Simulation summary

isolated slab with 8 metal-atom layers built from bulk non-polar Pbcn ZrO2 in the (100) orientation, indexing cell: 5.0 × 5.6 × 5.2 Å, adsorbates: none
functional: r2SCAN+rVV10
remark: not checked against measurements; the Pbcn crystal isn't quite a minimum; it may have no barrier to the lower form; only metastable
magnitude of the in-plane relative cation–anion displacement in the middle of the slab: 0.183 Å
magnitude of the out-of-plane cation–anion polar displacement at the film center: 0.000 Å